DFT results

| Formula | Symmetry | Case | Functional | Theoretical widest DOS gap near the Fermi level E$_{F}$ [eV] | Theoretical energy gap between occupied and unoccupied states [eV] |
|---|---|---|---|---|---|
| SnGe$_{3}$Si$_{2}$N$_{8}$ | Pm | - | DFT (PBEsol) | 2.188 | 2.188 |
| NaH6Al3Se2O14 | R-3m | - | HSE06@PBE | 5.421 | 5.421 |
| InGaAlP$_{3}$ | P3m1 | - | r²SCAN+D3(BJ) | 1.328 | 1.328 |
| SnSi$_{5}$C$_{6}$ | P3m1 | $\mathrm{Ga_{Si}}$ defect (site 4 of 5), 1/15 substitution | DFT (PBE) | 0.914 | 0.000 |